First-principles data

[DD-PBE0 on HSE06 geometries] wurtzite gallium nitride, W_Ga, charge +2, spin 1/2, about Cs symmetry, nucleus: Ga with 4 N at 1.93 to 2.03 Å, 3.28 Å from the atom with the most spin (remark: the isotropic part lacks core polarization): ⁶⁹Ga isotropic hyperfine coupling = 107 MHz, anisotropic part (A∥ − a_iso)/2 of the ⁶⁹Ga hyperfine interaction = 7.15 MHz
[DD-PBE0 on HSE06 geometries] 3C-gallium phosphide, Ti_Ga, charge 0, spin 1/2, about D2 symmetry, nucleus: Ga with 4 P at 2.36 Å, 3.87 Å from the atom with the most spin, mean of 4 alike (remark: the isotropic part lacks core polarization): ⁶⁹Ga isotropic hyperfine coupling = 67.4 MHz, anisotropic part (A∥ − a_iso)/2 of the ⁶⁹Ga hyperfine interaction = 1.94 MHz
[PBEsol on HSE06 geometries] monoclinic gallium oxide, Ca_Ga–v_O pair, charge +2, spin 1/2, on the Ga site with 4 O at a mean 1.84 Å and the O site with 3 Ga at a mean 1.91 Å, about C1 symmetry, nucleus: Ga with 4 O at 1.83 to 1.86 Å, 3.36 Å from the atom with the most spin (remark: the isotropic part lacks core polarization): ⁶⁹Ga isotropic hyperfine coupling = -20.8 MHz, anisotropic part (A∥ − a_iso)/2 of the ⁶⁹Ga hyperfine interaction = 0.73 MHz
[r²SCAN on HSE06 geometries] zinc-blende GaAs [F-43m], Se on As's site next to interstitial H, charge +1, spin 1/2, about C3v symmetry, nucleus: Ga with 4 As at 2.44 to 2.45 Å, 6.82 Å from the atom with the most spin, mean of 3 alike (remark: this charge is never the stable one; the isotropic part lacks core polarization; in a test radical the isotropic part was over 25% off the all-electron value): ⁶⁹Ga isotropic hyperfine coupling = 36.9 MHz, anisotropic part (A∥ − a_iso)/2 of the ⁶⁹Ga hyperfine interaction = 3.42 MHz